{"compound": "ferroelectric orthorhombic HfO₂", "system": "Ta replacing Hf, charge -1, spin 1, about C1 symmetry, nucleus: O with 3 Hf at 2.11 to 2.22 Å and 1 Ta at 2.19 Å, 2.19 Å from the atom with the most spin", "method": "PBEsol on HSE06 geometries", "remark": "the electron may be partly the host's own", "¹⁷O hyperfine coupling (A_xx + A_yy + A_zz)/3 [MHz]": 0.86, "anisotropic ¹⁷O hyperfine coupling constant b (A∥ = a + 2b) [MHz]": 1.99, "C_Q(¹⁷O) [MHz]": -1.72, "spin-up minus spin-down electron count in the atom's Voronoi cell [electrons]": 0.074}
{"compound": "alpha-Al₂O₃", "system": "Ni replacing Al, charge 0, spin 1/2, about C1 symmetry, nucleus: O with 3 Al at 1.88 to 2.00 Å and 1 Ni at 1.89 Å, 1.89 Å from the atom with the most spin", "method": "PBEsol on HSE06 geometries", "¹⁷O hyperfine coupling (A_xx + A_yy + A_zz)/3 [MHz]": -1.31, "anisotropic ¹⁷O hyperfine coupling constant b (A∥ = a + 2b) [MHz]": 1.92, "C_Q(¹⁷O) [MHz]": -4.88, "spin-up minus spin-down electron count in the atom's Voronoi cell [electrons]": -0.020}